Simulation summary

a trigonal Li₃Cu₂Zn₄(011̄2) slab (space group #164) was studied in DFT (r2SCAN), where its workfunction equals 3.52 eV. Within DFT (r2SCAN), a tetragonal Pd₅Cd₂In₂(112) slab (space group #139) is found to have a surface energy per unit area of 1.12 J m-2. orthorhombic K₂CuInSb₂ (space group #72) was studied in r²SCAN+rVV10, where its formation enthalpy equals -0.37 eV per atom. Within DFT (r2SCAN), the (211) surface of Zr6Al2N (space group Fm-3m) is found to have a surface energy per unit area of 1.84 J m-2. an orthorhombic CaSn₂S₄(021) slab (space group #65) was studied in r²SCAN+rVV10 (remark: perhaps lowered by a distortion), where its surface energy per unit area equals 0.37 J m-2. Within r²SCAN+rVV10, monoclinic AuSbTe (space group #12) is found to have a formation enthalpy of -0.10 eV per atom. ZrV2O7 (space group Pa-3) was studied in DFT (r2SCAN), where its formation enthalpy equals -2.90 eV per atom. Within r²SCAN+U, orthorhombic LiCoSiO₄ (space group #74) is found to have a density ρ of 4.36 g cm⁻³ and an energy relative to the most stable decomposition products of 20 meV atom⁻¹.